Calculated properties

With rev-vdW-DF2, we obtain for the reaction NiCp(NO)* → Ni(Cp)* + NO* on Ni-terminated δ-Ni2Si(100) (axes b < a < c) precovered with 2.9 N(CH3)2 per nm² (1.05 nm² cell) (remark: the barrier may be too high, as the path starts above the reactants' lowest state; the layer rearranges into a higher form than its reference, and a lower one may exist) a d(Ni–O) at the transition state for the bond being cleaved of 2.29 Å, a modulus of the imaginary harmonic frequency of the transition structure on a rigid slab of 70 1/cm, a q_Bader(ads) at the TS of -1.41 e and a ZPVE correction to the forward barrier height of -0.04 eV.